First-principles data

K2MgZnAu2Se4 (C222) by r2SCAN+D3(BJ) -> formation energy per atom -0.9 eV/atom
CsIS2O (Cm) by r2SCAN -> calculated band gap 1.7 eV
Rh5Ni (P4/mmm) by PBEsol -> bulk modulus B 284 GPa
Cs4TlI4Cl (I4), +0.8% uniaxial strain along [100] by HSE06 -> calculated band gap 4.7 eV